Simulation summary

Q: What does r2SCAN give for an O atom (bonded to 1 In and 2 Ga; 2.70 Å from the defect) at an O vacancy (charge +2; the missing O was bonded to 1 In, 1 Ga and 1 Zn; nearest metals Zn at 1.8 Å, In at 2.3 Å, Ga at 2.5 Å, Ga at 3.5 Å and In at 4.0 Å) in amorphous InGaZnO4 of low density (5.24 g/cm³) (remark: not checked against measurements; a learned potential made the glass; includes a lasting rearrangement of the glass; without the cell's charged background, about 0.2 eV higher per unit of positive charge; with the core hole its sign may differ)?
A: The initial-state O 1s core-level binding energy shift relative to the O average in the defect-free film is 0.42 eV and the initial-state oxygen 1s core-electron binding energy minus that of the same atom without the defect is 0.08 eV.

Task: estimate the r2SCAN result for an O atom (bonded to 1 In, 2 Ga and 1 Zn; 3.39 Å from the defect) at an O vacancy holding one H (charge +1; as H on metal; the missing O was bonded to 1 In, 1 Ga and 1 Zn; nearest metals In at 1.7 Å, Zn at 2.1 Å, Ga at 2.4 Å, In at 3.2 Å and In at 3.4 Å) in a-InGaZnO (In:Ga:Zn = 2:3:1) (remark: not checked against measurements; a learned potential made the glass; includes a lasting rearrangement of the glass; without the cell's charged background, about 0.2 eV higher per unit of positive charge; with the core hole its sign may differ).
Answer: initial-state O 1s core-level binding energy shift relative to the O average in the defect-free film 0.27 eV and initial-state oxygen 1s core-electron binding energy minus that of the same atom without the defect -0.07 eV

Task: estimate the r2SCAN result for an O atom (bonded to 2 Ga and 1 Zn; 3.21 Å from the defect) at an O vacancy (charge +2; the missing O was bonded to 2 Ga and 1 Zn; nearest metals Ga at 2.7 Å, Ga at 3.2 Å, Ga at 3.3 Å, Zn at 3.4 Å and Ga at 3.5 Å) in a-Ga-Zn-O (cation ratio Ga:Zn = 1:1) (remark: not checked against measurements; a learned potential made the glass; includes a lasting rearrangement of the glass; without the cell's charged background, about 0.2 eV higher per unit of positive charge; with the core hole its sign may differ).
Answer: initial-state O 1s core-level binding energy shift relative to the O average in the defect-free film -0.03 eV and initial-state oxygen 1s core-electron binding energy minus that of the same atom without the defect -0.10 eV

Q: What does r2SCAN give for an O atom (bonded to 3 Ga; to 2 Ga without the defect; 2.92 Å from the defect) at an O vacancy (charge +2; the missing O was bonded to 3 Ga; nearest metals Ga at 1.8 Å, Ga at 2.5 Å, Ga at 2.5 Å, Ga at 2.5 Å and Ga at 3.1 Å) in amorphous Ga2O3 (remark: not checked against measurements; a learned potential made the glass; includes a lasting rearrangement of the glass; without the cell's charged background, about 0.2 eV higher per unit of positive charge; with the core hole its sign may differ)?
A: The initial-state O 1s core-level binding energy shift relative to the O average in the defect-free film is 0.24 eV and the initial-state oxygen 1s core-electron binding energy minus that of the same atom without the defect is 0.70 eV.

Task: estimate the r2SCAN result for an O atom (bonded to 4 Zn; 3.18 Å from the defect) at an O vacancy (charge 0; the missing O was bonded to 4 Zn; nearest metals Zn at 1.6 Å, Zn at 1.7 Å, Zn at 1.8 Å, Zn at 2.0 Å and Zn at 3.4 Å) in a-In-Zn-O (cation ratio In:Zn = 1:5) (remark: not checked against measurements; a learned potential made the glass; with the core hole its sign may differ).
Answer: initial-state O 1s core-level binding energy shift relative to the O average in the defect-free film -0.53 eV and initial-state oxygen 1s core-electron binding energy minus that of the same atom without the defect -0.11 eV

Q: What does r2SCAN give for an O atom (bonded to 2 In and 2 Zn; 2.85 Å from the defect) at interstitial H (charge +1; as a hydroxyl; nearest metals Zn at 2.4 Å, Zn at 2.4 Å, In at 2.6 Å, Ga at 2.7 Å and In at 2.9 Å) in amorphous In-Ga-Zn oxide (In:Ga:Zn = 5:1:6) (remark: not checked against measurements; a learned potential made the glass; without the cell's charged background, about 0.2 eV higher per unit of positive charge; with the core hole its sign may differ)?
A: The initial-state O 1s core-level binding energy shift relative to the O average in the defect-free film is 0.01 eV and the initial-state oxygen 1s core-electron binding energy minus that of the same atom without the defect is -0.22 eV.

Q: What does r2SCAN give for an O atom (bonded to 1 Ga and 2 Zn; 3.71 Å from the defect) at interstitial H (charge -1; as a hydroxyl; nearest metals Ga at 2.5 Å, Zn at 2.6 Å, Ga at 2.7 Å, Zn at 2.7 Å and Zn at 2.7 Å) in amorphous Ga-Zn oxide (Ga:Zn = 1:2) (remark: not checked against measurements; a learned potential made the glass; metals trap two of the electrons, and in HSE06 such forms are almost never as stable as charge +1; without the cell's charged background, about 0.2 eV higher per unit of positive charge; with the core hole its sign may differ)?
A: The initial-state O 1s core-level binding energy shift relative to the O average in the defect-free film is -0.51 eV and the initial-state oxygen 1s core-electron binding energy minus that of the same atom without the defect is 0.04 eV.

Task: estimate the r2SCAN result for an O atom (bonded to 2 In and 1 Zn; 3.20 Å from the defect) at an O vacancy with one H 2.0 Å away (charge -1; as H on metal; the missing O was bonded to 3 In; the metals nearest to the vacant site are In at 1.7 Å, In at 1.7 Å, In at 2.2 Å, Ga at 3.6 Å and Ga at 3.6 Å) in a-InGaZnO (In:Ga:Zn = 3:1:2) (remark: not checked against measurements; a learned potential made the glass; metals trap two of the electrons, and in HSE06 such forms are almost never as stable as charge +1; without the cell's charged background, about 0.2 eV higher per unit of positive charge; with the core hole its sign may differ).
Answer: initial-state O 1s core-level binding energy shift relative to the O average in the defect-free film -0.34 eV and initial-state oxygen 1s core-electron binding energy minus that of the same atom without the defect -0.07 eV

Task: estimate the r2SCAN result for an O atom (bonded to 4 In; 3.20 Å from the defect) at an O vacancy holding two H (charge +2; as one H on metal and a hydroxyl; the missing O was bonded to 4 In; nearest metals In at 2.2 Å, In at 2.2 Å, In at 2.2 Å, In at 2.7 Å and In at 3.8 Å) in a-In-Ga-O (cation ratio In:Ga = 3:1) (remark: not checked against measurements; a learned potential made the glass; without the cell's charged background, about 0.2 eV higher per unit of positive charge; with the core hole its sign may differ).
Answer: initial-state O 1s core-level binding energy shift relative to the O average in the defect-free film 0.04 eV and initial-state oxygen 1s core-electron binding energy minus that of the same atom without the defect 0.30 eV

Q: What does r2SCAN give for an O atom (bonded to 2 In and 1 Ga; 2.96 Å from the defect) at an O vacancy (charge +2; the missing O was bonded to 3 Ga; nearest metals Ga at 2.1 Å, Ga at 2.5 Å, Ga at 2.8 Å, Ga at 3.1 Å and Ga at 3.2 Å) in a-In-Ga-O (cation ratio In:Ga = 1:5) (remark: not checked against measurements; a learned potential made the glass; without the cell's charged background, about 0.2 eV higher per unit of positive charge; with the core hole its sign may differ)?
A: The initial-state O 1s core-level binding energy shift relative to the O average in the defect-free film is -0.09 eV and the initial-state oxygen 1s core-electron binding energy minus that of the same atom without the defect is -0.03 eV.

Task: estimate the r2SCAN result for an O atom (bonded to 2 In, 1 Ga and 1 Zn; 3.24 Å from the defect) at interstitial H (charge -1; as a hydroxyl; nearest metals Zn at 2.4 Å, Ga at 2.5 Å, Ga at 2.5 Å, Ga at 2.6 Å and Zn at 3.3 Å) in a-InGaZnO (In:Ga:Zn = 2:1:3) (remark: not checked against measurements; a learned potential made the glass; metals trap two of the electrons, and in HSE06 such forms are almost never as stable as charge +1; includes a lasting rearrangement of the glass; without the cell's charged background, about 0.2 eV higher per unit of positive charge; with the core hole its sign may differ).
Answer: initial-state O 1s core-level binding energy shift relative to the O average in the defect-free film -0.11 eV and initial-state oxygen 1s core-electron binding energy minus that of the same atom without the defect 0.39 eV

Q: What does r2SCAN give for an O atom (of a hydroxyl; neighbours Zn at 2.06 Å (which has 4 O), In at 2.21 Å (5 O), In at 2.46 Å (6 O); H at 0.972 Å; 0.97 Å from the defect) at an O vacancy holding two H (charge +2; as one H on metal and a hydroxyl; the missing O was bonded to 3 In; nearest metals In at 2.0 Å, In at 2.1 Å, In at 2.3 Å, Zn at 3.4 Å and In at 3.6 Å) in a-In-Zn-O (cation ratio In:Zn = 5:1) (remark: not checked against measurements; a learned potential made the glass; without the cell's charged background, about 0.2 eV higher per unit of positive charge; with the core hole its sign may differ)?
A: The initial-state O 1s core-level binding energy shift relative to the O average in the defect-free film is 1.10 eV and the initial-state oxygen 1s core-electron binding energy minus that of the same atom without the defect is 1.93 eV.

Q: What does r2SCAN give for an O atom (bonded to 3 In and 1 Ga; 2.53 Å from the defect) at interstitial H (charge -1; as H on metal; nearest metals Ga at 1.6 Å, In at 2.6 Å, Ga at 2.7 Å, Zn at 2.7 Å and Ga at 2.8 Å) in amorphous In-Ga-Zn oxide (In:Ga:Zn = 2:1:1) (remark: not checked against measurements; a learned potential made the glass; usually not the lowest form at this charge; without the cell's charged background, about 0.2 eV higher per unit of positive charge; with the core hole its sign may differ)?
A: The initial-state O 1s core-level binding energy shift relative to the O average in the defect-free film is 0.10 eV and the initial-state oxygen 1s core-electron binding energy minus that of the same atom without the defect is -0.17 eV.

Task: estimate the r2SCAN result for an O atom (bonded to 2 In and 1 Zn; 3.34 Å from the defect) at an O vacancy holding one H (charge -1; as H on metal; the missing O was bonded to 4 In; nearest metals In at 1.7 Å, In at 2.4 Å, In at 2.5 Å, In at 2.5 Å and Zn at 2.8 Å) in a-In-Zn-O (cation ratio In:Zn = 2:1) (remark: not checked against measurements; a learned potential made the glass; it may ionize in a larger cell; metals trap two of the electrons, and in HSE06 such forms are almost never as stable as charge +1; includes a lasting rearrangement of the glass; without the cell's charged background, about 0.2 eV higher per unit of positive charge; with the core hole its sign may differ).
Answer: initial-state O 1s core-level binding energy shift relative to the O average in the defect-free film -0.52 eV and initial-state oxygen 1s core-electron binding energy minus that of the same atom without the defect -0.34 eV

Q: What does r2SCAN give for an O atom (bonded to 1 In, 1 Ga and 1 Zn; 3.48 Å from the defect) at interstitial H (charge -1; as a hydroxyl; nearest metals Zn at 2.5 Å, In at 2.6 Å, In at 2.6 Å, Ga at 2.6 Å and In at 2.9 Å) in a-InGaZnO (In:Ga:Zn = 3:1:1) (remark: not checked against measurements; a learned potential made the glass; metals trap two of the electrons, and in HSE06 such forms are almost never as stable as charge +1; includes a lasting rearrangement of the glass; without the cell's charged background, about 0.2 eV higher per unit of positive charge; with the core hole its sign may differ)?
A: The initial-state O 1s core-level binding energy shift relative to the O average in the defect-free film is -0.55 eV and the initial-state oxygen 1s core-electron binding energy minus that of the same atom without the defect is -0.38 eV.

Task: estimate the r2SCAN result for an O atom (bonded to 2 Ga and 1 Zn; 3.34 Å from the defect) at an O vacancy (charge +2; the missing O was bonded to 3 Ga; nearest metals Ga at 2.2 Å, Ga at 2.5 Å, Ga at 2.6 Å, Ga at 3.1 Å and Zn at 3.1 Å) in a-Ga-Zn-O (cation ratio Ga:Zn = 5:1) (remark: not checked against measurements; a learned potential made the glass; without the cell's charged background, about 0.2 eV higher per unit of positive charge; with the core hole its sign may differ).
Answer: initial-state O 1s core-level binding energy shift relative to the O average in the defect-free film 0.36 eV and initial-state oxygen 1s core-electron binding energy minus that of the same atom without the defect 0.45 eV

Task: estimate the r2SCAN result for an O atom (bonded to 1 Ga and 3 Zn; 3.37 Å from the defect) at interstitial H (charge -1; as a hydroxyl; nearest metals Zn at 2.4 Å, Ga at 2.4 Å, Zn at 2.5 Å, Zn at 2.6 Å and Ga at 2.6 Å) in a-InGaZnO (In:Ga:Zn = 1:3:6) (remark: not checked against measurements; a learned potential made the glass; metals trap two of the electrons, and in HSE06 such forms are almost never as stable as charge +1; includes a lasting rearrangement of the glass; without the cell's charged background, about 0.2 eV higher per unit of positive charge; with the core hole its sign may differ).
Answer: initial-state O 1s core-level binding energy shift relative to the O average in the defect-free film 0.16 eV and initial-state oxygen 1s core-electron binding energy minus that of the same atom without the defect -0.58 eV

Q: What does r2SCAN give for an O atom (bonded to 3 In and 1 Ga; 3.33 Å from the defect) at an O vacancy holding two H (charge 0; as two H on metals; the missing O was bonded to 1 In and 2 Ga; nearest metals Ga at 2.0 Å, Ga at 2.1 Å, In at 2.4 Å, In at 2.9 Å and Ga at 3.6 Å) in amorphous In-Ga oxide (In:Ga = 2:1) (remark: not checked against measurements; a learned potential made the glass; with the core hole its sign may differ)?
A: The initial-state O 1s core-level binding energy shift relative to the O average in the defect-free film is 0.11 eV and the initial-state oxygen 1s core-electron binding energy minus that of the same atom without the defect is 0.13 eV.

Q: What does r2SCAN give for an O atom (bonded to 1 In, 2 Ga and 1 Zn; 3.22 Å from the defect) at an O vacancy holding two H (charge 0; as two H on metals; the missing O was bonded to 2 Ga and 1 Zn; nearest metals Ga at 1.7 Å, Zn at 2.6 Å, Ga at 2.6 Å, Ga at 3.1 Å and Ga at 3.1 Å) in a-InGaZnO (In:Ga:Zn = 1:2:1) (remark: not checked against measurements; a learned potential made the glass; includes a lasting rearrangement of the glass; with the core hole its sign may differ)?
A: The initial-state O 1s core-level binding energy shift relative to the O average in the defect-free film is 0.28 eV and the initial-state oxygen 1s core-electron binding energy minus that of the same atom without the defect is 0.07 eV.

Task: estimate the r2SCAN result for an O atom (bonded to 1 In, 1 Ga and 2 Zn; to 1 Ga and 2 Zn without the defect; 3.68 Å from the defect) at an O vacancy (charge 0; the missing O was bonded to 1 In, 1 Ga and 2 Zn; nearest metals Ga at 1.7 Å, Zn at 2.0 Å, In at 2.4 Å, Zn at 2.5 Å and Ga at 3.2 Å) in a-InGaZnO (In:Ga:Zn = 3:2:1) (remark: not checked against measurements; a learned potential made the glass; with the core hole its sign may differ).
Answer: initial-state O 1s core-level binding energy shift relative to the O average in the defect-free film 0.15 eV and initial-state oxygen 1s core-electron binding energy minus that of the same atom without the defect 0.14 eV

Task: estimate the r2SCAN result for an O vacancy holding two H (charge +2) in a-InGaZnO (In:Ga:Zn = 5:1:3) (remark: not checked against measurements; a learned potential made the glass; without the cell's charged background, about 0.2 eV higher per unit of positive charge; with the core hole its sign may differ; some sites include a lasting rearrangement of the glass).
Answer: initial-state O 1s core-level shift (CLS) in binding energy versus the same atoms in the pristine host, averaged first over non-OH O within a 4 Å radius of the defect and then over 6 defect sites 0.15 eV, initial-state O 1s BE shift (avg. over non-OH O within 4 Å of the defect vs. same atoms without it, min. of 6 sites) 0.08 eV and ΔBE(O 1s) (initial state, with defect minus without for the same atoms, mean over non-OH O at r ≤ 4 Å from the defect, max over 6 sites) 0.22 eV

Task: estimate the r2SCAN result for an O atom (bonded to 1 In, 1 Ga and 1 Zn; to 1 In, 1 Ga and 2 Zn without the defect; 3.85 Å from the defect) at interstitial H (charge +1; as a hydroxyl; nearest metals Zn at 2.4 Å, Ga at 2.4 Å, Zn at 2.6 Å, In at 2.7 Å and Ga at 2.8 Å) in a-InGaZnO (In:Ga:Zn = 1:1:4) (remark: not checked against measurements; a learned potential made the glass; includes a lasting rearrangement of the glass; without the cell's charged background, about 0.2 eV higher per unit of positive charge; with the core hole its sign may differ).
Answer: initial-state O 1s core-level binding energy shift relative to the O average in the defect-free film -0.20 eV and initial-state oxygen 1s core-electron binding energy minus that of the same atom without the defect -0.28 eV

Q: What does r2SCAN give for an O atom (bonded to 1 In and 3 Zn; 3.80 Å from the defect) at interstitial H (charge +1; as a hydroxyl; nearest metals Zn at 2.4 Å, Zn at 2.5 Å, In at 2.7 Å, In at 2.7 Å and Zn at 3.0 Å) in a-In-Zn-O (cation ratio In:Zn = 1:2) (remark: not checked against measurements; a learned potential made the glass; without the cell's charged background, about 0.2 eV higher per unit of positive charge; with the core hole its sign may differ)?
A: The initial-state O 1s core-level binding energy shift relative to the O average in the defect-free film is 0.06 eV and the initial-state oxygen 1s core-electron binding energy minus that of the same atom without the defect is 0.11 eV.

Q: What does r2SCAN give for an O atom (bonded to 3 Ga; 2.89 Å from the defect) at an O vacancy holding two H (charge +2; as one H on metal and a hydroxyl; the missing O was bonded to 2 Ga and 1 Zn; nearest metals Ga at 1.8 Å, Ga at 1.9 Å, Zn at 2.6 Å, Ga at 2.9 Å and Ga at 3.7 Å) in amorphous In-Ga-Zn oxide (In:Ga:Zn = 1:4:1) (remark: not checked against measurements; a learned potential made the glass; without the cell's charged background, about 0.2 eV higher per unit of positive charge; with the core hole its sign may differ)?
A: The initial-state O 1s core-level binding energy shift relative to the O average in the defect-free film is 0.52 eV and the initial-state oxygen 1s core-electron binding energy minus that of the same atom without the defect is 0.03 eV.